Calculated properties

AlMe3 adsorbed on Si(100)-(2×1), with one OH and one H on each dimer, and every OH on the same side of the row, coverage 0.85 per nm², intact by RPBE-D3//r2SCAN+rVV10 (remark: not checked against measurements; counts from the monomer, though the vapour can be largely dimers; at best metastable, as a reacted form is lower in r2SCAN+rVV10) -> adsorption energy (negative if bound) -1.03 eV